First-principles data

- the reaction Ru(Me-amd)* → Ru* + Me-amd* on Al-terminated RuAl(100), Me-amd: N,N'-dimethylacetamidinate: harmonic transition-state theory on r2SCAN+rVV10//rev-vdW-DF2 (remark: the same calculation in rev-vdW-DF2 missed its lab check on barriers) log10 of the forward rate constant in s⁻¹ at 200 °C 5.9, log10 of the forward rate constant in s⁻¹ at 300 °C 6.9, log10 of the forward rate constant in s⁻¹ at 400 °C 7.6, log10 kb (s⁻¹ per site, unit coverages) at 300 °C 1.4
- complexation reaction [Ag(H2O)5]⁺ + S2O3²⁻ → [Ag(S2O3)(H2O)]⁻ + 4 H2O in water, ligand, in any protonation state: thiosulfate: PBE0-D3(BJ)/SMD//B3LYP-D4 with no outer waters (remark: the same calculation in ωB97M-V/SMD missed its lab check; the method's mean absolute error on like measurements is 8.8 log units; a structure keeps a stray imaginary mode) log10 K_assoc at T = 25 °C 19.2
- clean, flat Si-terminated C40-VSi2(10-11) surface, terminated with the top layer 0.60 Å above the next ((Si)) layer, (1×1) surface cell: r2SCAN meta-GGA top interlayer relaxation Δd12 (negative = contraction) 3.6 %
- beta-silicon nitride in P6_3/m, Zn dopant on a Si site: r2SCAN with HSE06 band edges (remark: such peaks were too low in GaN) PL band maximum ħω_max for radiative capture of a CBM electron in charge state -1 3.30 eV
- gaseous SeO2, name: selenium dioxide: B2GP-PLYP-D3(BJ)//ωB97X-D3(BJ) (remark: not checked against measurements) adiabatic ionization potential 11.82 eV, vertical electron affinity (VEA) 1.49 eV, vertical detachment energy (VDE) of the anion 1.86 eV
- the gas-phase reaction Mo(C6H6)2 → Mo(C6H6) + C6H6: a collision-limit estimate on ωB97M-V//PBE0-D3(BJ) (remark: not checked against measurements; unsure, as CCSD(T) disagrees) log10 of the upper-bound first-order rate constant (s⁻¹) in the high-pressure limit at 200 °C -16.8, log10 of the upper-bound first-order rate constant (s⁻¹) in the high-pressure limit at 300 °C -10.5, log10 of the upper-bound first-order rate constant (s⁻¹) in the high-pressure limit at 400 °C -6.2
- gas-phase reaction WCl2(NH2)4 → WCl(NH2)4 + Cl: a collision-limit estimate on ωB97M(2)//PBE0-D3(BJ) (remark: not checked against measurements) log10 of the upper-bound first-order rate constant (s⁻¹) in the high-pressure limit at 200 °C -9.3, log10 of the upper-bound first-order rate constant (s⁻¹) in the high-pressure limit at 300 °C -4.6, log10 of the upper-bound first-order rate constant (s⁻¹) in the high-pressure limit at 400 °C -1.3
- alpha-aluminum oxide in R-3c, interstitial N atom: r2SCAN meta-GGA net atomic charge of N from Bader analysis, defect charge state +3 0.36 e, net atomic charge of N from Bader analysis, defect charge state +1 -0.45 e, net atomic charge of N from Bader analysis, defect charge state 0 -0.84 e, net atomic charge of N from Bader analysis, defect charge state -1 -1.44 e
- H interstitial in low-density amorphous InGaZnO4 (5.24 g/cm³), 168-atom supercell, sample 2: DD-PBE0 + transition-state theory with r2SCAN prefactors (remark: a learned potential made the glass; the activation energy is too high, to judge by measurements) log10 defect diffusivity (cm²/s), 100 °C, EF at conduction band minimum, trapping at q = -1 -18.0, log10 defect diffusivity (cm²/s), 200 °C, EF at conduction band minimum, trapping at q = -1 -14.4, log10 defect diffusivity (cm²/s), 300 °C, EF at conduction band minimum, trapping at q = -1 -12.1, log10 defect diffusivity (cm²/s), 400 °C, EF at conduction band minimum, trapping at q = -1 -10.5
- the gas-phase reaction GaMe2(OiPr) + H2O → GaMe(OH)(OiPr) + CH4: CCSD(T)//PBE0-D3(BJ) (remark: not checked against measurements; the barrier from the reactants' complex may be much higher) ΔH‡ (298 K), one step, relative to separated reactants 67.1 kJ mol⁻¹
- diamond cubic silicon in Fd-3m, interstitial Ge atom, charge +1, spin 1/2, about C3v symmetry, nucleus: Si with 4 Si at 2.35 to 2.41 Å, 2.97 Å from the atom with the most spin, mean of 3 alike: r2SCAN on HSE06 geometries (remark: this charge is never the stable one; probably depends on the cell's size) Voronoi atomic spin population ρ 0.015 electrons
- antipolar orthorhombic (Pbca) HfO2 with Y on 6.25% of the cation sites, Ce on 3.12% of the cation sites and compensating vacancies on 1.56% of the O sites, stress-free, one quasi-random Hf29Y2CeO63 cell: r2SCAN+rVV10 shortest edge length of the pseudo-cubic unit cell 5.025 Å, intermediate pseudocubic lattice parameter 5.088 Å, largest of the three pseudocubic cell lengths 5.238 Å
- the reaction Zn(iPr-amd)(C2H5)* → Zn(C2H5)* + iPr-amd* on Cu(111), iPr-amd: N,N'-diisopropylacetamidinate: optB88-vdW//rev-vdW-DF2 (remark: this method puts whole depositions too far uphill) reaction energy at infinite separation of the adsorbed species -0.17 eV
- gaseous NiF, name: nickel monofluoride: r2SCAN-D4//ωB97X-D3(BJ) (remark: not checked against measurements; a ground state's spin is unsure; an electronic state is unsure; not a one-electron transition, so may not be a spectrum's first strong band) vertical detachment energy (VDE) of the anion 1.75 eV
- a-In–Ga–Zn–O with cation ratio In:Ga:Zn = 2:1:1, O atom (bonded to 4 In; 2.46 Å from the defect) at interstitial H (charge -1; as a hydroxyl; nearest metals Zn at 2.3 Å, In at 2.6 Å, In at 2.7 Å, In at 3.0 Å and In at 3.0 Å): r2SCAN meta-GGA (remark: not checked against measurements; a learned potential made the glass; it may ionize in a larger cell; metals trap two of the electrons, and in HSE06 such forms are almost never as stable as charge +1; without the cell's charged background, about 0.2 eV higher per unit of positive charge; with the core hole its sign may differ) initial-state chemical shift of the O 1s binding energy from its mean in the defect-free film -0.34 eV, ΔEB(O 1s, initial state) with respect to the same site in the defect-free cell -0.21 eV
- a-In-Ga-O (cation ratio In:Ga = 2:1), O atom (bonded to 2 In and 1 Ga; 3.73 Å from the defect) at interstitial H (charge -1; as a hydroxyl; nearest metals Ga at 2.4 Å, In at 2.4 Å, Ga at 2.4 Å, In at 2.7 Å and Ga at 2.7 Å): r2SCAN meta-GGA (remark: such values missed their lab check; a learned potential made the glass; the structure isn't a minimum in HSE06; metals trap two of the electrons, and in HSE06 such forms are almost never as stable as charge +1) ¹⁷O quadrupole coupling constant (C_Q) 5.75 MHz, asymmetry ηQ of the quadrupole coupling tensor 0.58